{"formula": "BaSrZr2O6 (barium strontium zirconium oxide)", "sg": "No. 123", "case": "biaxially strained by +1.2% in the (001) plane", "xc": "rigid-ion Morse (force field)", "energy relative to the unstrained cell [meV/atom]": 5.410, "mean in-plane stress, positive in tension [GPa]": 4.798}
{"formula": "ordered MgS0.25Se0.75", "sg": "No. 6", "case": "-3.6% uniaxial deformation along [001], cell otherwise fixed", "xc": "vdW-DF-cx", "energy relative to the unstrained cell [meV/atom]": 7.570, "uniaxial stress, positive in tension [GPa]": -2.586}
{"formula": "W3MoS7Se", "sg": "No. 156", "case": "biaxially strained by +2% in the (0001) plane", "xc": "PBE+D3(BJ)", "energy relative to the unstrained cell [meV/atom]": 12.23, "mean in-plane stress, positive in tension [GPa]": 5.361}
{"formula": "Co4HfZrSi4 (cobalt hafnium zirconium silicide)", "sg": "No. 12", "case": "biaxially strained by -1.6% in the (001) plane", "xc": "PET-OMat-S (machine-learned potential)", "energy relative to the unstrained cell [meV/atom]": 7.131, "mean in-plane stress, positive in tension [GPa]": -5.440}
{"formula": "MgGeO3", "sg": "C2/m", "case": "+2% biaxial strain in the (001) plane", "xc": "MACE-MPA-0 (machine-learned potential)", "energy relative to the unstrained cell [meV/atom]": 6.894, "mean in-plane stress, positive in tension [GPa]": 4.699}
{"formula": "ordered GaAs0.8Sb0.2", "sg": "No. 160", "case": "ε_[0001] = -2.4%, uniaxial", "xc": "PET-OMat-S (machine-learned potential)", "energy relative to the unstrained cell [meV/atom]": 4.985, "uniaxial stress, positive in tension [GPa]": -2.606}
{"formula": "hcp Rh", "sg": "P63/mmc", "case": "+0.8% uniaxial strain along [11-20]", "xc": "PET-OMat-S (machine-learned potential)", "energy relative to the unstrained cell [meV/atom]": 0.885, "uniaxial stress, positive in tension [GPa]": 2.482}
{"formula": "NbMnSi (niobium manganese silicide)", "sg": "No. 189", "case": "biaxially strained by -3% in the (0001) plane", "xc": "PET-OMat-S (machine-learned potential)", "energy relative to the unstrained cell [meV/atom]": 13.50, "mean in-plane stress, positive in tension [GPa]": -6.195}
{"formula": "Cd2HgSTe2", "sg": "No. 44", "case": "ε_[001] = +1.6%, uniaxial", "xc": "DFT (LDA)", "energy relative to the unstrained cell [meV/atom]": 0.604, "uniaxial stress, positive in tension [GPa]": 0.409}
{"formula": "ordered Sn0.25Si0.75", "sg": "No. 31", "case": "shear strain of +1.8% between the [010] and [100] directions", "xc": "GFN1-xTB (tight binding)", "energy relative to the unstrained cell [meV/atom]": 0.531, "shear stress [GPa]": 0.392}
{"formula": "Ca2AuAs", "sg": "Fm-3m", "case": "-1.5% biaxial strain in the (110) plane", "xc": "DFT-PBE", "energy relative to the unstrained cell [meV/atom]": 3.619, "mean in-plane stress, positive in tension [GPa]": -1.646}
{"formula": "CoSb3 skutterudite", "case": "ε_[111] = +1.5%, uniaxial", "xc": "MACE-MPA-0 (machine-learned potential)", "energy relative to the unstrained cell [meV/atom]": 2.048, "uniaxial stress, positive in tension [GPa]": 1.844}